Simulation summary

Task: estimate the r2SCAN result for the Cl_O-Si_Zr associate in monoclinic zirconia (P21/c) (q = +1, 3-fold coordinated O site, host O–Zr bond lengths 2.05–2.16 Å).
Answer: average Bader charge of 2 O atoms 2.0 Å from the defect center -1.42 e, O Bader charge (one atom, 2.1 Å from the defect center) -1.46 e, O Bader charge (one atom, 2.2 Å from the defect center) -1.46 e, O Bader charge (one atom, 2.8 Å from the defect center) -1.28 e, O Bader charge (one atom, 2.9 Å from the defect center) -1.48 e and average Bader charge of 2 Zr atoms 3.2 Å from the defect center 2.66 e

Task: estimate the r2SCAN on r2SCAN+rVV10 geometries result for an O atom (in HO2; bonded to O, and to C of the surface) of reacted O2 (turned into HO2 (with H from the slab, on C)) on α-cristobalite SiO2(101) with 4.9 OCH3 per nm² (coverage 0.61 per nm²) (remark: other products may be lower).
Answer: O Bader charge (ground state) -0.61 e